compound	system	method	remark	result
In on As's site near the interface of HfO2 on In-terminated InAs(001)	1.1 Å into the InAs from interface 2, the lower cation-terminated (001) face of InAs against HfO2, at a site bonded to 4 In	r2SCAN	one site in one model; one charge is only metastable; the same calculation in HSE06 missed its lab check	Et − Ev (0/-1), InAs 0.48 eV; Et − Ev (-1/-2), InAs 0.58 eV
single O vacancy near where Al2O3 meets the In-terminated (001) face of InAs	3.2 Å into the amorphous Al2O3 from interface 2, the lower cation-terminated (001) face of InAs against Al2O3, at a site bonded to 3 Al	r2SCAN	one site in one model; one charge is only metastable; includes a wider rearrangement of the stack; a nearby site is lower; a lower state of another sort isn't counted; a lower structure may be missing; the same calculation in HSE06 missed its lab check	Et − Ev (+2/+1), InAs 3.16 eV; Et − Ev (+2/0), InAs 1.86 eV